FeCo7 in P-6m2 was studied in MEAM (force field), where its B_0 equals 205 GPa. ZrSn2GeO8 in I-4 was studied in GGA-PBEsol, where its theoretical energy band gap equals 2.12 eV.